Simulation summary

Within r2SCAN on HSE06 geometries, the tin-tin pair (Sn_Hf–Sn_Hf) in monoclinic hafnium oxide (space group P21/c, No. 14) (charge +1, spin 1/2, about C1 symmetry, nucleus: O with 2 Sn at 2.05 to 2.10 Å and 1 Hf at 2.10 Å, 2.7 Å from the atom with the most spin) is found to have a net spin within the atom's Voronoi cell of 0.072 electrons.
The gallium-tantalum pair (Ga_Sn–Ta_Sn) in rutile tin dioxide (space group P42/mnm, No. 136) (charge +1, spin 1/2, about Cs symmetry, nucleus: Sn with 6 O at 2.03 to 2.21 Å, 2.21 Å from the atom with the most spin) was studied in HSE06, where its net spin within the atom's Voronoi cell equals -0.006 electrons, its s-orbital spin population in the atom's PAW sphere equals -0.003 electrons, its atomic p spin population ρ_p (PAW sphere) equals -0.006 electrons, its d-orbital spin population in the atom's PAW sphere equals -0.003 electrons and its f-electron spin density integrated over the atomic PAW sphere equals 0.001 electrons.
Within PBEsol on HSE06 geometries, the platinum-selenium pair (Pt_Si–Se_Si) in c-silicon (charge 0, spin 1, about C3v symmetry, nucleus: Si with 4 Si at 2.36 Å, 3.81 Å from the atom with the most spin, mean of 6 alike) (remark: the ground state is unsure; a mean over unlike nuclei or directions; not a gapped ground state in this method; sensitive to the k-mesh) is found to have a net spin within the atom's Voronoi cell of 0.027 electrons.
The beryllium-oxygen pair (Be_Si–O_i) in 4H-silicon carbide (space group P63mc, No. 186) (4H polytype, charge -1, spin 1/2, on the quasi-cubic site of Si, about Cs symmetry, nucleus: Si with 4 C at 1.81 to 1.88 Å, 1.81 Å from the atom with the most spin, mean of 2 alike) was studied in HSE06, where its net spin within the atom's Voronoi cell equals 0.008 electrons, its s-orbital spin population in the atom's PAW sphere equals -0.004 electrons, its atomic p spin population ρ_p (PAW sphere) equals -0.011 electrons and its d-orbital spin population in the atom's PAW sphere equals 0.013 electrons.
Nb on Zr's site next to a vacancy of O in monoclinic ZrO2 (space group P21/c) (charge -1, spin 1, on the O site with 4 Zr at a mean 2.21 Å, about C1 symmetry, nucleus: Zr with 6 O at 2.08 to 2.20 Å, 3.31 Å from the atom with the most spin) was studied in DD-PBE0 on HSE06 geometries, where its net spin within the atom's Voronoi cell equals 0.048 electrons.
Substitutional tungsten in alpha-germanium (at the measured lattice, charge -1, spin 1/2, about D2d symmetry, nucleus: Ge with 4 Ge at 2.45 Å, 8.01 Å from the atom with the most spin, mean of 4 alike) was studied in DD-PBE0 on HSE06 geometries, where its net spin within the atom's Voronoi cell equals 0.002 electrons.
Within r2SCAN on HSE06 geometries, the magnesium-vacancy pair (Mg_C–V_C) in carbon (space group Fd-3m, No. 227) (charge -1, spin 3/2, about C2h symmetry, nucleus: C with 4 C at 1.53 to 1.55 Å, 2.41 Å from the atom with the most spin, mean of 4 alike, the lower in isotropic coupling's size of 2 such) (remark: the ground state is unsure) is found to have a net spin within the atom's Voronoi cell of 0.027 electrons.
The gallium-magnesium pair (Ga_Al–Mg_Al) in 2H-aluminum nitride (charge 0, spin 1/2, about Cs symmetry, nucleus: N with 3 Al at 1.84 to 1.88 Å and 1 Mg at 1.99 Å, 3.31 Å from the atom with the most spin, mean of 2 alike) was studied in r2SCAN on HSE06 geometries, where its net spin within the atom's Voronoi cell equals 0.051 electrons.
Within HSE06, F on O's site next to Ti on Hf's site in HfZrO4 (space group Pc) (polar orthorhombic phase, Hf and Zr in alternate (001) planes, charge +2, spin 1/2, on the O site with 1 Hf and 2 Zr at a mean 2.11 Å, about C1 symmetry, nucleus: Zr with 7 O at 2.02 to 2.36 Å, 2.36 Å from the atom with the most spin) is found to have a net spin within the atom's Voronoi cell of -0.004 electrons, a s-orbital spin population in the atom's PAW sphere of -0.001 electrons and a d-orbital spin population in the atom's PAW sphere of -0.003 electrons.
Within r2SCAN on HSE06 geometries, Si on La's site next to a vacancy of O in hexagonal La2O3 (space group P-3m1) (charge +2, spin 1/2, on the O site with 6 La at a mean 2.73 Å, about Cs symmetry, nucleus: La with 7 O at 2.35 to 2.85 Å, 3.81 Å from the atom with the most spin, mean of 2 alike) is found to have a net spin within the atom's Voronoi cell of 0.001 electrons.
Within DD-PBE0 on HSE06 geometries, the nitrogen-nitrogen pair (N_O–N_O) in anatase (titanium dioxide) (charge +1, spin 1/2, about Cs symmetry, nucleus: Ti with 5 O at 1.93 to 2.01 Å and 1 N at 2.05 Å, 2.05 Å from the atom with the most spin) (remark: this charge is never the stable one) is found to have a net spin within the atom's Voronoi cell of 0.150 electrons.
Al on B's site next to N on B's site in h-BN (space group P63/mmc) (at the measured lattice, charge +1, spin 1/2, about C1 symmetry, nucleus: Al with 4 N at 1.74 to 2.04 Å, part of the defect, 2.75 Å from the atom with the most spin) was studied in PBEsol on HSE06 geometries, where its net spin within the atom's Voronoi cell equals 0.016 electrons.
A vanadium dopant on a hafnium site in hafnon (hafnium silicate) (charge -1, spin 1, about Cs symmetry, nucleus: V with 7 O at 2.01 to 2.28 Å, part of the defect and with the most spin) was studied in r2SCAN on HSE06 geometries, where its net spin within the atom's Voronoi cell equals 1.890 electrons.
Within PBEsol on HSE06 geometries, the fluorine-nitrogen pair (F_O–N_O) in zirconium silicate (space group I41/amd, No. 141) (charge +1, spin 1/2, about Cs symmetry, nucleus: Si with 3 O at 1.62 to 1.63 Å and 1 N at 1.74 Å, 1.74 Å from the atom with the most spin) is found to have a net spin within the atom's Voronoi cell of 0.013 electrons.
The calcium-vacancy pair (Ca_Al–V_O) in α-alumina (charge 0, spin 1/2, about C1 symmetry, nucleus: Al with 5 O at 1.83 to 1.96 Å, with the most spin) was studied in PBEsol on HSE06 geometries, where its net spin within the atom's Voronoi cell equals 0.256 electrons.
The oxygen-selenium pair (O_As–Se_As) in zincblende gallium arsenide (charge +1, spin 1/2, about Cs symmetry, nucleus: As with 4 Ga at 2.43 to 2.46 Å, 6.32 Å from the atom with the most spin) was studied in PBEsol on HSE06 geometries (remark: this charge is never the stable one), where its net spin within the atom's Voronoi cell equals 0.013 electrons.